Calculated properties

1. amorphous InGaZnO4 of low density (5.53 g/cm³), Ga atom (bonded to 4 O; 1.80 Å from the defect) at an O vacancy (charge +2; the missing O was bonded to 1 In, 1 Ga and 1 Zn; nearest metals Ga at 1.8 Å, Zn at 1.8 Å, In at 2.2 Å, Zn at 2.8 Å and Zn at 3.3 Å): LAK on r²SCAN geometries (remark: such values missed their lab check; a learned potential made the glass) ⁷¹Ga C_Q 12.6 MHz
2. amorphous In-Zn-O with In:Zn = 1:2, Zn atom (bonded to 4 O; 2.89 Å from the defect) at an O vacancy (charge 0; the missing O was bonded to 2 In and 2 Zn; nearest metals Zn at 1.7 Å, In at 1.8 Å, In at 2.1 Å, Zn at 2.9 Å and Zn at 3.5 Å): HSE06 on r²SCAN geometries (remark: such values missed their lab check; a learned potential made the glass; it may ionize in a larger cell) ⁶⁷Zn NMR quadrupolar coupling parameter C_Q -29.7 MHz
3. H2O adsorbed on hydroxylated m-HfO2(001), 7.6 bridging OH nm⁻², not dissociated, surface concentration 0.95E14 cm-2: r²SCAN+rVV10 Bader charge on the adsorbate (net, positive for electron loss) 0.02 e, shift in the local vacuum level above the surface upon adsorption -0.24 eV
4. gaseous Be(OH), name: hydroxoberyllium: binary-encounter-Bethe (BEB) theory on Hartree-Fock orbitals with an ωB97M-V threshold (remark: not checked against measurements) ionization rate constant K_iz for Maxwellian electrons at T_e = 2 eV 3e-16 m³/s, ionization rate constant K_iz for Maxwellian electrons at T_e = 3 eV 1.7e-15 m³/s, ionization rate constant K_iz for Maxwellian electrons at T_e = 5 eV 7.8e-15 m³/s, ionization rate constant K_iz for Maxwellian electrons at T_e = 10 eV 3.2e-14 m³/s
5. interstitial H at the coincidence interface of Si-terminated CoSi2(111) with N-terminated wurtzite AlN(000-1), one solute atom per 1.10 nm², with AlN strained 0.7% and 0.7% to fit a 9:13 surface-cell match at 13.9° rotation: PBEsol (remark: the same calculation in r2SCAN missed its lab check; an idealized interface, with no sites tried inside the AlN; the conductor would break within itself first) ΔW_sep per solute atom (Rice-Wang), solute on the CoSi2 fracture surface, negative for embrittlement -0.24 eV
6. S at the asymmetric 61.9° grain boundary (1 -5 5)/(-7 -1 1) (Σ17) in fluorite CoSi2, lowest-energy configuration from the search, coverage 3.96 nm⁻²: PBEsol (remark: not checked against measurements; the solute changed the boundary's structure) total segregation energy divided by the number of solute atoms (from the most stable site in bulk CoSi2, negative if bound) -3.09 eV
7. MeSH adsorbed on α-cristobalite SiO2(101) with 4.9 single silanols per nm², not dissociated, surface concentration 0.61E14 cm-2: ωB97M-V//r²SCAN+rVV10 (remark: the same calculation in r2SCAN+rVV10 missed its lab check) energy of adsorption, negative when adsorption is favorable -0.51 eV
8. reaction Co(PF3)3⁺(g) → Co(PF3)2(g) + PF3⁺(g): ωB97M-V//ωB97X-D3(BJ) (remark: not checked against measurements; the double hybrid and the other functionals disagree) energy of dissociation at 0 K 5.72 eV
9. 2H-MoSe2 (space group P63/mmc) with Re replacing 3.12% of the Mo atoms (5.0×10²⁰ cm⁻³), layered bulk, neutral dopants in a periodic supercell, undoped r2SCAN+rVV10 lattice parameters, without SOC: r²SCAN on r²SCAN+rVV10 geometries (remark: not checked against measurements) energy of the conduction valley at 0.25 of the way from K to H relative to the band edge (undoped host) 0.179 eV, change on doping in the energy of the conduction valley at 0.25 of the way from K to H relative to the band edge 0.016 eV, depth of the valence valley at K below the valence band edge (undoped host) 0.323 eV, change on doping in the depth of the valence valley at K below the valence band edge -0.004 eV
10. gas-phase reaction AlH2(OEt) → AlH(OEt) + H: ωB97M-V//PBE0-D3(BJ) (remark: not checked against measurements) ΔH_diss(298 K) of the bond 360.1 kJ/mol, Gibbs free energy of reaction at 298 K and 1 bar 325 kJ/mol, Gibbs free energy of reaction at 500 K and 1 bar 301 kJ/mol, Gibbs free energy of reaction at 700 K and 1 bar 276 kJ/mol
11. TS(IrH(CO)3 + H2 → IrH3(CO)3, gas-phase oxidative addition), along the singlet reaction coordinate: ωB97X-D3(BJ) breaking H-H bond distance 0.77 Å, MBO of the breaking H–H bond 0.92, Ir-H distance (shorter forming bond) 2.35 Å, Ir-H Mayer bond order (shorter forming bond) 0.08, Ir-H distance (longer forming bond) 2.84 Å, Ir-H Mayer bond order (longer forming bond) 0.05
12. gas-phase dissociation HfBr(NMe2)⁺ → HfBr + NMe2⁺: ωB97M-V//ωB97X-D3(BJ) (remark: not checked against measurements; a ground state's spin is unsure; the ion is taken intact, though it has a lower isomer) energy of dissociation at 0 K 6.26 eV
13. polar orthorhombic (Pca21) ZrO2 with Ca on 3.12% of the cation sites and compensating vacancies on 1.56% of the O sites, (001) film at -1% biaxial strain, one quasi-random Zr31CaO63 cell, uniform polarization reversal with oxygen crossing the cation planes, through Pbcm: r²SCAN+rVV10 transition-state volume per cation 33.02 Å^3, calculated energy band gap (at the transition state) 3.74 eV
14. Al7BN8 (Cm, #8), Zn substitutional on Al (Zn_Al), atomically ordered alloy, substitution at the 4b Wyckoff site, 4 neighbouring N atoms, average site–N distance 1.90 Å: DD-RSH-CAM nearest-neighbor Zn-N distance (charge state -3) 1.97 Å, Zn dopant offset from the lattice site at q = -3 0.04 Å
15. amorphous Si42C10O64 cell representing H-free SiOC with 9 at.% C, one Kr atom, at one cell's lowest site, centred 3.46 Å from the nearest atom of the undisturbed glass, closest contacts Kr to O 3.47 Å and Kr to O 3.61 Å, at rest: r²SCAN+rVV10 (remark: the glass is a bond-switching model) krypton partial charge from Bader analysis 0.01 e, largest single-atom displacement of the glass network 0.02 Å, glass deformation energy E_def 0.00 eV
16. the gas-phase oxidative addition RhCl(CO)2 + H2 → RhH2Cl(CO)2: ωB97X-D3(BJ) (remark: a species has a lower, rearranged form) molar reaction entropy Δ_rS at T = 298 K and p = 1 bar -119.1 J/(mol K), ΔZPE of reaction 13.8 kJ/mol